Simulation summary

cubic CuInAl<sub>4</sub>O<sub>8</sub> (F-43m) was studied in GGA-PBEsol, where its Hill shear modulus equals 55.92 GPa, its polycrystalline Young's modulus (Hill) equals 152.7 GPa, its C<sub>11</sub> equals 261.7 GPa, its C<sub>12</sub> equals 153.1 GPa, its C<sub>44</sub> equals 57.00 GPa and its ν (Hill average) equals 0.365.
trigonal Pb<sub>2</sub>Sn<sub>2</sub>ZnTe<sub>5</sub> (P3m1) was studied in SevenNet-l3i5 (machine-learned potential), where its Hill shear modulus equals 14.21 GPa, its polycrystalline Young's modulus (Hill) equals 37.49 GPa, its ν (Hill average) equals 0.319, its longitudinal sound speed in the polycrystalline material equals 2.837 km s⁻¹, its v<sub>t</sub> (polycrystal) equals 1.462 km s⁻¹ and its θ<sub>D</sub> from elastic constants equals 150.7 K.